Computed values

rhombohedral TlZn2(BO3)Br2 (space group R3, No. 146) | r2SCAN | mass density: 4.38 g/cm³ | energy relative to competing phases: 4 meV/atom | cohesion energy: 4.17 eV/atom
rhombohedral InSnSe (space group R-3m, No. 166) | r2SCAN+rVV10 | mass density: 5.48 g/cm³ | energy relative to competing phases: 85 meV/atom | cohesion energy: 3.30 eV/atom | density of states at the Fermi level: 0.07 per eV per atom
trigonal SrPb2Se3 (space group P-3m1, No. 164) | r2SCAN+rVV10 | mass density: 6.91 g/cm³ | energy relative to competing phases: 19 meV/atom | cohesion energy: 3.94 eV/atom
hexagonal YNb3O6 (space group P-62m, No. 189) | PBE | mass density: 5.94 g/cm³ | energy relative to competing phases: -37 meV/atom | cohesion energy: 7.13 eV/atom
tetragonal CaMgPd2 (space group P4/mmm, No. 123) | r2SCAN | mass density: 6.22 g/cm³ | cohesion energy: 3.64 eV/atom | density of states at the Fermi level: 0.386 per eV per atom
cubic CdPo (space group F-43m, No. 216) | r2SCAN | mass density: 6.94 g/cm³ | energy relative to competing phases: -220 meV/atom | cohesion energy: 1.99 eV/atom | density of states at the Fermi level: 0.00 per eV per atom; vs observed: density = 7.2 g/cm³ (sphalerite)
ScHf2P (space group Pnma) | r2SCAN | mass density: 9.17 g/cm³ | energy relative to competing phases: 44 meV/atom | cohesion energy: 5.87 eV/atom | density of states at the Fermi level: 0.40 per eV per atom
tetragonal Rh3BeH (space group P4/mmm, No. 123) | PBEsol | mass density: 10.51 g/cm³ | density of states at the Fermi level: 1.01 per eV per atom